Simulation summary

1. YFe4Zn8 [I4/mmm]: r²SCAN calculated band gap 0.00 eV
2. TiNb2Mn [I4/mmm]: r²SCAN calculated band gap 0.00 eV
3. ZnInGaSeS3 [P1]: HSE calculated band gap 2.75 eV
4. Li3Ba2CdBi4 [P-4m2]: r²SCAN+rVV10 calculated band gap 0.00 eV
5. C4H6ClN3O4 [P21/c]: HSE calculated band gap 4.11 eV
6. ScNpO4(OH)2 [P-1]: HSE calculated band gap 2.99 eV
7. Mg2PdSn [P4/mmm]: r²SCAN calculated band gap 0.00 eV
8. CaCrF6 [R-3]: HSE calculated band gap 3.22 eV